Calculations on Ni8Si (nickel silicide) (No. 139) with PBEsol+DMFT yield a largest paramagnetic-state d-shell local moment at long times of 0.198 Bohr magnetons, a maximum short-time (τ = 0) d-shell moment of 1.027 Bohr magnetons and a quasi-particle mass in units of the bare band mass of 1.846.
With PBEsol+DMFT, we obtain for intermetallic W2CoAg (No. 25) (at p = 4 GPa) a largest paramagnetic-state d-shell local moment at long times of 0.233 Bohr magnetons, a maximum short-time (τ = 0) d-shell moment of 1.509 Bohr magnetons and a quasi-particle mass in units of the bare band mass of 1.206.
Calculations on rhombohedral LaCuO3 with PBEsol+DMFT yield a largest paramagnetic-state d-shell local moment at long times of 0.109 Bohr magnetons, a maximum short-time (τ = 0) d-shell moment of 0.941 Bohr magnetons and a quasi-particle mass in units of the bare band mass of 1.316.
Calculations on LaCoNb2O7Br (No. 123) with PBEsol+DMFT yield a largest paramagnetic-state d-shell local moment at long times of 2.838 Bohr magnetons and a maximum short-time (τ = 0) d-shell moment of 2.875 Bohr magnetons.
With PBEsol+DMFT, we obtain for FeSO4 (No. 15) a largest paramagnetic-state d-shell local moment at long times of 3.859 Bohr magnetons and a maximum short-time (τ = 0) d-shell moment of 3.878 Bohr magnetons.
Calculations on intermetallic PdPtFe6 (No. 187) with PBEsol+DMFT yield a largest paramagnetic-state d-shell local moment at long times of 2.394 Bohr magnetons and a maximum short-time (τ = 0) d-shell moment of 2.700 Bohr magnetons.
With PBEsol+DMFT, we obtain for intermetallic IrCo2Cu2Al (No. 44) a largest paramagnetic-state d-shell local moment at long times of 0.913 Bohr magnetons, a maximum short-time (τ = 0) d-shell moment of 1.599 Bohr magnetons and a quasi-particle mass in units of the bare band mass of 2.433.
Calculations on ordered Zr0.5Ti0.5SiSe (No. 99) with PBEsol+DMFT yield a largest paramagnetic-state d-shell local moment at long times of 0.056 Bohr magnetons, a maximum short-time (τ = 0) d-shell moment of 1.569 Bohr magnetons and a quasi-particle mass in units of the bare band mass of 1.073.
With PBEsol+DMFT, we obtain for intermetallic Hf6RhPb2 (No. 189) (ε_[0001] = +1%, uniaxial) a largest paramagnetic-state d-shell local moment at long times of 0.030 Bohr magnetons, a maximum short-time (τ = 0) d-shell moment of 1.256 Bohr magnetons and a quasi-particle mass in units of the bare band mass of 1.006.
With PBEsol+DMFT, we obtain for VMoO2 (vanadium molybdenum oxide) (No. 166) a largest paramagnetic-state d-shell local moment at long times of 0.523 Bohr magnetons, a maximum short-time (τ = 0) d-shell moment of 1.789 Bohr magnetons and a quasi-particle mass in units of the bare band mass of 1.559.
Calculations on Y6FeSb2 (yttrium iron antimonide) (No. 189) with PBEsol+DMFT yield a largest paramagnetic-state d-shell local moment at long times of 0.478 Bohr magnetons, a maximum short-time (τ = 0) d-shell moment of 1.920 Bohr magnetons and a quasi-particle mass in units of the bare band mass of 1.117.
Calculations on W3VSe8 (tungsten vanadium selenide) (No. 187) with PBEsol+DMFT yield a largest paramagnetic-state d-shell local moment at long times of 0.593 Bohr magnetons, a maximum short-time (τ = 0) d-shell moment of 1.885 Bohr magnetons and a quasi-particle mass in units of the bare band mass of 1.525.
Calculations on intermetallic MoPt2Cd (No. 123) (lattice parameters set to CrPt2Cd values) with PBEsol+DMFT yield a largest paramagnetic-state d-shell local moment at long times of 0.137 Bohr magnetons, a maximum short-time (τ = 0) d-shell moment of 1.789 Bohr magnetons and a quasi-particle mass in units of the bare band mass of 1.083.
Calculations on intermetallic Mn2Fe2CoNi3 (No. 69) with PBEsol+DMFT (remark: doubtful: the cells may differ in a second way, such as a distortion that only some of them made, so their differences needn't come from the stated change) yield a largest paramagnetic-state d-shell local moment at long times of 2.539 Bohr magnetons and a maximum short-time (τ = 0) d-shell moment of 3.028 Bohr magnetons.
Calculations on intermetallic ZrMn2Cu3 (No. 123) with PBEsol+DMFT yield a largest paramagnetic-state d-shell local moment at long times of 3.484 Bohr magnetons and a maximum short-time (τ = 0) d-shell moment of 3.633 Bohr magnetons.
Calculations on ordered BaW0.5Mo0.5O3 (No. 225) (at p = 10 GPa) with PBEsol+DMFT yield a largest paramagnetic-state d-shell local moment at long times of 1.146 Bohr magnetons, a maximum short-time (τ = 0) d-shell moment of 2.002 Bohr magnetons and a quasi-particle mass in units of the bare band mass of 2.252.
With PBEsol+DMFT, we obtain for intermetallic FeCo4In5 (No. 123) a largest paramagnetic-state d-shell local moment at long times of 1.789 Bohr magnetons, a maximum short-time (τ = 0) d-shell moment of 2.270 Bohr magnetons and a quasi-particle mass in units of the bare band mass of 2.825.
Calculations on MoMnAs (molybdenum manganese arsenide) (No. 215) (ε_[110] = -0.75%, uniaxial) with PBEsol+DMFT yield a largest paramagnetic-state d-shell local moment at long times of 0.166 Bohr magnetons, a maximum short-time (τ = 0) d-shell moment of 1.933 Bohr magnetons and a quasi-particle mass in units of the bare band mass of 1.226.
With PBEsol+DMFT, we obtain for InCrO2 (indium chromium oxide) (No. 12) (+1.5% biaxial (010) strain at constant perpendicular cell length) a largest paramagnetic-state d-shell local moment at long times of 2.932 Bohr magnetons and a maximum short-time (τ = 0) d-shell moment of 3.075 Bohr magnetons.
With PBEsol+DMFT, we obtain for Sr4CuO5 (strontium copper oxide) (No. 87) a largest paramagnetic-state d-shell local moment at long times of 0.953 Bohr magnetons and a maximum short-time (τ = 0) d-shell moment of 0.979 Bohr magnetons.
Calculations on RuB (ruthenium boride) (No. 71) with PBEsol+DMFT yield a largest paramagnetic-state d-shell local moment at long times of 0.056 Bohr magnetons, a maximum short-time (τ = 0) d-shell moment of 1.511 Bohr magnetons and a quasi-particle mass in units of the bare band mass of 1.140.
Calculations on hcp Co ([1-100] axis strained by -2.4%, remaining dimensions unchanged) with PBEsol+DMFT yield a largest paramagnetic-state d-shell local moment at long times of 0.585 Bohr magnetons, a maximum short-time (τ = 0) d-shell moment of 1.563 Bohr magnetons and a quasi-particle mass in units of the bare band mass of 1.917.
Calculations on intermetallic RhCo3Ni2 (No. 38) with PBEsol+DMFT yield a largest paramagnetic-state d-shell local moment at long times of 1.143 Bohr magnetons, a maximum short-time (τ = 0) d-shell moment of 1.724 Bohr magnetons and a quasi-particle mass in units of the bare band mass of 2.467.
With PBEsol+DMFT, we obtain for intermetallic MgV4Co5 (No. 123) a largest paramagnetic-state d-shell local moment at long times of 0.805 Bohr magnetons, a maximum short-time (τ = 0) d-shell moment of 1.949 Bohr magnetons and a quasi-particle mass in units of the bare band mass of 2.009.